At the rVV10 level, monoclinic W2Mo2Se7Te [Cm] ((100) biaxial strain, ε = +0.75%) shows an energy relative to the unstrained structure of 1.394 meV/atom and a ⟨σ_∥⟩ (tension positive) of 1.353 GPa.
According to PET-OMAD-S (machine-learned potential), tetragonal LaNbO4 [I4_1/a] ((001) biaxial strain, ε = -1%) has an energy relative to the unstrained structure of 1.775 meV/atom and a ⟨σ_∥⟩ (tension positive) of -1.987 GPa.